Computed values

HfO2 (space group Pca21), Ti on Hf's site next to a vacancy of O, charge -2, spin 1, on the O site with 4 Hf at a mean 2.18 Å, about C1 symmetry, nucleus: Hf with 6 O at 2.03 to 2.23 Å, 3.72 Å from the atom with the most spin
functional: HSE
remark: the electron may be partly the host's own
atomic spin population (Voronoi partitioning): 0.019 electrons
integrated p spin density inside the atomic PAW sphere: 0.001 electrons
atomic d spin population ρd (PAW sphere): 0.006 electrons

4H-SiC (space group P63mc), Cl on C's site next to Mg on Si's site, 4H polytype, charge 0, spin 1/2, on the hexagonal site of C and the quasi-cubic site of Si, about C1 symmetry, nucleus: Cl with 3 Si at 2.21 to 2.47 Å and 1 Mg at 2.32 Å, part of the defect, 2.47 Å from the atom with the most spin
functional: HSE
atomic spin population (Voronoi partitioning): 0.020 electrons
s-projected spin magnetization within the atom's PAW sphere: 0.005 electrons
integrated p spin density inside the atomic PAW sphere: 0.005 electrons
atomic d spin population ρd (PAW sphere): 0.003 electrons

ordered Hf₀.₅Zr₀.₅O₂ (space group #7), Al_Zr-W_Hf associate, polar orthorhombic phase, Hf and Zr in alternate (001) planes, charge -1, spin 1, about C1 symmetry, nucleus: Zr with 7 O at 2.04 to 2.28 Å, 3.46 Å from the atom with the most spin
functional: HSE
atomic spin population (Voronoi partitioning): 0.005 electrons
s-projected spin magnetization within the atom's PAW sphere: 0.002 electrons
atomic d spin population ρd (PAW sphere): 0.003 electrons